DFT results

At the r²SCAN level, Sn substituting for Al in InAlS3 (R-3) (1 in 6) (remark: doubtful: the moment doesn't fit the electron count, so bands are partly filled on this k-mesh) shows a computed maximum bandgap in the neighbourhood of the Fermi energy of 1.299 eV and a computed ε(lowest unoccupied) − ε(highest occupied) of 0.000 eV.
According to optB88-vdW, the neutral V_S defect (site 2 of 4) in ordered W0.25Mo0.75S2 (Pmm2) (cell size N_atoms = 24) has a computed maximum bandgap in the neighbourhood of the Fermi energy of 0.269 eV and a computed ε(lowest unoccupied) − ε(highest occupied) of 0.269 eV.